Computed values

GaCd5Mn2 (Pbam, #55) was studied in DFT (PBEsol), where its isotropic aggregate VP equals 3.722 km/s, its S-wave velocity of the polycrystalline material equals 1.907 km/s and its Debye temperature from elastic wave velocities equals 244.4 K.
VCoSi (F-43m) was studied in SevenNet-l3i5 (machine-learned potential), where its isotropic aggregate VP equals 6.986 km/s, its S-wave velocity of the polycrystalline material equals 2.691 km/s and its Debye temperature from elastic wave velocities equals 381.9 K.
Within MACE-MPA-0 (machine-learned potential), NiZr3 (Pm-3n, #223) is found to have an isotropic aggregate VP of 4.122 km/s, a S-wave velocity of the polycrystalline material of 1.494 km/s and a Debye temperature from elastic wave velocities of 187.7 K.
Within PET-OMat-S (machine-learned potential), ordered CdTe0.75S0.25 (Pm-3m, #221) is found to have an isotropic aggregate VP of 3.474 km/s, a S-wave velocity of the polycrystalline material of 1.867 km/s and a Debye temperature from elastic wave velocities of 206.8 K.
BiSc3N (Pm-3m, #221) was studied in PET-OMat-S (machine-learned potential), where its isotropic aggregate VP equals 4.649 km/s, its S-wave velocity of the polycrystalline material equals 2.360 km/s and its Debye temperature from elastic wave velocities equals 298.8 K.
Within PET-OMAD-S (machine-learned potential), LiVOsSn (F-43m) is found to have an isotropic aggregate VP of 4.662 km/s, a S-wave velocity of the polycrystalline material of 2.095 km/s and a Debye temperature from elastic wave velocities of 288.1 K.
cubic CdRbCl3 (Pm-3m, #221) was studied in r2SCAN meta-GGA, where its isotropic aggregate VP equals 4.008 km/s, its S-wave velocity of the polycrystalline material equals 2.114 km/s and its Debye temperature from elastic wave velocities equals 230.6 K.
Within PET-OMat-S (machine-learned potential), NbCr3C4 (Pm-3m) is found to have an isotropic aggregate VP of 7.186 km/s, a S-wave velocity of the polycrystalline material of 4.254 km/s and a Debye temperature from elastic wave velocities of 661.0 K.
Within DFT (PBEsol), Pt3MnO6 (Cmmm, #65) (remark: not the ground state) is found to have an isotropic aggregate VP of 5.301 km/s, a S-wave velocity of the polycrystalline material of 2.474 km/s and a Debye temperature from elastic wave velocities of 369.9 K.
Within PET-OMAD-S (machine-learned potential), LiAu2Al (Fm-3m) (on the lattice of ZrAu2Al) is found to have an isotropic aggregate VP of 2.568 km/s, a S-wave velocity of the polycrystalline material of 1.303 km/s and a Debye temperature from elastic wave velocities of 166.9 K.
Within r2SCAN meta-GGA, CrRuIr2 (P4/mmm) (remark: doubtful) is found to have an isotropic aggregate VP of 5.780 km/s, a S-wave velocity of the polycrystalline material of 3.480 km/s and a Debye temperature from elastic wave velocities of 478.1 K.
Al4Rh3Pt (Im-3m, #229) was studied in MACE-MPA-0 (machine-learned potential) (remark: doubtful: the cell is unstable against strain in DFT), where its isotropic aggregate VP equals 5.561 km/s, its S-wave velocity of the polycrystalline material equals 2.709 km/s and its Debye temperature from elastic wave velocities equals 378.0 K.
C15 Co2Ta was studied in EAM (force field), where its isotropic aggregate VP equals 4.741 km/s, its S-wave velocity of the polycrystalline material equals 2.356 km/s and its Debye temperature from elastic wave velocities equals 334.6 K.
Within PET-OMat-S+D3(BJ) (machine-learned potential), RhMnZrGe (F-43m, #216) (in the unit cell of TiMnRhGe) is found to have an isotropic aggregate VP of 6.992 km/s, a S-wave velocity of the polycrystalline material of 3.532 km/s and a Debye temperature from elastic wave velocities of 502.3 K.
Within DFT (PBEsol), GaPdSc (P-6m2, #187) is found to have an isotropic aggregate VP of 4.836 km/s, a S-wave velocity of the polycrystalline material of 2.417 km/s and a Debye temperature from elastic wave velocities of 314.5 K.
In experiments on CrB2 (P6/mmm), the Debye temperature is 690 K (calorimetric, corrected for antiferromagnetic magnon contribution, low-temperature heat capacity). AlB2-type CrB2 was studied in r2SCAN meta-GGA, where its isotropic aggregate VP equals 9.886 km/s, its S-wave velocity of the polycrystalline material equals 6.160 km/s and its Debye temperature from elastic wave velocities equals 1017 K.
SbScO3 (R3m, #160) was studied in DFT (PBEsol), where its isotropic aggregate VP equals 5.192 km/s, its S-wave velocity of the polycrystalline material equals 2.647 km/s and its Debye temperature from elastic wave velocities equals 361.7 K.
Within MACE-MPA-0 (machine-learned potential), antiperovskite GaNi3C is found to have an isotropic aggregate VP of 5.470 km/s, a S-wave velocity of the polycrystalline material of 2.566 km/s and a Debye temperature from elastic wave velocities of 389.1 K.
Within r2SCAN meta-GGA, Ni2Pt2CoMn (P2/m, #10) is found to have an isotropic aggregate VP of 4.763 km/s, a S-wave velocity of the polycrystalline material of 2.480 km/s and a Debye temperature from elastic wave velocities of 352.1 K.
Pd7Al (Fm-3m) was studied in GFN1-xTB (tight binding), where its isotropic aggregate VP equals 4.064 km/s, its S-wave velocity of the polycrystalline material equals 1.491 km/s and its Debye temperature from elastic wave velocities equals 202.5 K.
MgVRh2 (Fm-3m) was studied in PET-OMat-S (machine-learned potential), where its isotropic aggregate VP equals 5.428 km/s, its S-wave velocity of the polycrystalline material equals 2.461 km/s and its Debye temperature from elastic wave velocities equals 340.4 K.
IrTa7 (Pm-3, #200) was studied in SevenNet-0 (machine-learned potential), where its isotropic aggregate VP equals 4.165 km/s, its S-wave velocity of the polycrystalline material equals 1.795 km/s and its Debye temperature from elastic wave velocities equals 230.0 K.
Within DFT (PBEsol), ordered Co2Si0.5Ge0.5 (Pmc21, #26) is found to have an isotropic aggregate VP of 6.548 km/s, a S-wave velocity of the polycrystalline material of 3.489 km/s and a Debye temperature from elastic wave velocities of 527.1 K.
IrNbSr2O6 (Fm-3m, #225) was studied in SevenNet-l3i5 (machine-learned potential), where its isotropic aggregate VP equals 6.100 km/s, its S-wave velocity of the polycrystalline material equals 2.951 km/s and its Debye temperature from elastic wave velocities equals 418.7 K.